{"formula": "gaseous Hf(SiMe3)(OMe)3", "case": "name: trimethoxo(trimethylsilyl)hafnium", "xc": "ωB97M-V//ωB97X-D3(BJ)", "remark": "not checked against measurements; the ion is at best metastable", "anion vertical detachment energy [eV]": 0.65}
{"formula": "In2O3 (amorphous)", "case": "O atom (neighbours In at 2.09 Å (which has 6 O), In at 2.09 Å (5 O), In at 2.23 Å (5 O); 3.59 Å from the defect) at an O vacancy (charge +2; the missing O was bonded to 3 In; nearest metals In at 2.5 Å, In at 2.9 Å, In at 3.2 Å, In at 3.6 Å and In at 3.8 Å), spectrum broadened by 1 eV, photon energies calibrated using the experimental ZnO peak", "xc": "r²SCAN with a full core hole", "remark": "such values missed their lab check; a learned potential made the glass; includes a lasting rearrangement of the glass", "onset of the O K-edge absorption (where the cross-section reaches 0.25 Mb) [eV]": 531.08, "centroid of the O K-edge absorption (over 528 to 548 eV) [eV]": 538.16, "peak energy of the O K-edge absorption (1st of 4 peaks) [eV]": 532.8, "peak energy of the O K-edge absorption (2nd of 4 peaks) [eV]": 536.5, "peak energy of the O K-edge absorption (3rd of 4 peaks) [eV]": 538.1, "peak energy of the O K-edge absorption (4th of 4 peaks) [eV]": 545.3}
{"formula": "hafnium silicide (HfSi)", "sg": "Pnma", "case": "(111) surface, outer planes as cut: Si/Hf/Si/Si at depths of 0.0/0.1/0.8/1.2 Å, axes: 6.9 × 3.8 × 5.2 Å", "xc": "rev-vdW-DF2", "remark": "not checked against measurements", "surface energy (at mid-range chemical potentials) [J/m²]": 2.4, "surface energy (Si-poor limit) [J/m²]": 2.5, "surface energy (Si-rich limit) [J/m²]": 2.2}
{"formula": "Si(100)-(2×1), with one H on each dimer atom", "case": "etch step (*Si)2(*SiH)Si(OH) + H2O(g) → (*Si)2Si(OH)2 + *SiH2 (H2O breaking the Si-Si dimer bond), 1.18 nm² cell", "xc": "transition-state theory on HSE06-D3(BJ)//r²SCAN+rVV10", "remark": "r2SCAN+rVV10 missed its lab check on barriers", "log10 of the rate of crossing the barrier in s⁻¹ (from the gas at 1 Torr, per free site, 25 °C)": -13.7, "log10 of the rate of crossing the barrier in s⁻¹ (from the gas at 1 Torr, per free site, 250 °C)": -6.8, "log10 of the rate of crossing the barrier in s⁻¹ (from the gas at 1 Torr, per free site, 600 °C)": -3.1, "log10 of the rate constant of crossing the barrier in s⁻¹ (from the adsorbed state, 25 °C)": -10.0, "log10 of the rate constant of crossing the barrier in s⁻¹ (from the adsorbed state, 250 °C)": -0.6, "log10 of the rate constant of crossing the barrier in s⁻¹ (from the adsorbed state, 600 °C)": 4.4}